Computed values

Task: estimate the DFT (r2SCAN) result for tetragonal TaNb2Ir3 (P4/mmm, no. 123).
Answer: absorption of a small sphere in water (400 to 700 nm) 8.0 μm²/μm³ and absorption of a small sphere in water (700 to 1350 nm) 7.3 μm²/μm³

Task: estimate the DFT (r2SCAN) result for orthorhombic Ca3NiP4 (Immm, no. 71).
Answer: absorption of a small sphere in water (400 to 700 nm) 9.8 μm²/μm³ and absorption of a small sphere in water (700 to 1350 nm) 2.6 μm²/μm³